{"compound": "Cu on amorphous HfSiO4", "method": "r²SCAN", "remark": "a learned potential made the glass; this method failed a lab check: effective work function on HfO₂", "effective work function [eV]": 4.495}